First-principles data

When monoclinic Ti6C3P in P21/m is calculated with r2SCAN meta-GGA, the phosphorus electric field gradient (Vzz) is -1.74 ×10²¹ V/m² and the EFG asymmetry (P) is 0.97.

We ran r2SCAN meta-GGA on LaRuGeN in P4/nmm and found that its width of the energy range where the principal components of Re ε differ in sign is 0.23 eV and its mean imaginary part of the interband dielectric function from 800 to 2500 nm is 16.